## Mn2YNbO6 [Cc]
r2SCAN results
first-shell ⟨d⟩ at the Mn site: 2.132 Å